Simulation summary

formula & symmetry & system & method & remark & result \\
\hline
β-Ga2O3 & - & Cd_Ga defect, on Ga bonded to 6 O at 2.00 Å on average, magnetization 1 μB per cell at charge 0 and 0 μB per cell at charge -1 & DFT-HSE06 & such values missed their lab check & emission FWHM at 0 K for electron capture in charge state 0 0.49 eV \\
4H-SiC & P63mc, No. 186 & C_i-O_i associate, total spin moment of 1 μB in the +1 charge state and 0 μB in the 0 charge state & HISS & such values missed their lab check & emission FWHM at 0 K for electron capture in charge state +1 0.28 eV; full width at half maximum of the emission band at 0 K for hole capture at charge 0 0.52 eV \\
monoclinic ZrO2 & - & Se_O defect, on O bonded to 3 Zr at 2.09 Å on average, magnetization 1 μB per cell at charge +1 and 0 μB per cell at charge 0 & HISS & it has rearranged away from the named sites; one charge is never the lowest (negative U); such values missed their lab check & emission FWHM at 0 K for electron capture in charge state +1 0.57 eV \\
wurtzite GaN & P63mc, No. 186 & Li_Ga-Zn_Ga associate, total spin moment of 1 μB in the -2 charge state and 0 μB in the -3 charge state & DFT-HSE06 & the pair isn't bound at some charges; such values missed their lab check & full width at half maximum of the emission band at 0 K for hole capture at charge -3 0.38 eV \\
monoclinic HfO2 & - & Si_Hf-v_O associate, O site surrounded by 3 Hf atoms averaging 2.08 Å away, m_tot(q = +1) = 1 μB, m_tot(q = 0) = 0 μB, q = 0 not in its ground-state configuration & DD-r2SCAN & one charge is never the lowest (negative U); the host also self-traps holes; such values missed their lab check & full width at half maximum of the emission band at 0 K for hole capture at charge 0 0.58 eV \\
alpha-Al2O3 & R-3c, No. 167 & La_Al-v_O associate, net spin moment: 0 μB for charge +2, 1 μB for charge +1, metastable defect configuration for charge +1 & HISS & such values missed their lab check & emission FWHM at 0 K for electron capture in charge state +2 0.73 eV; full width at half maximum of the emission band at 0 K for hole capture at charge +1 0.75 eV \\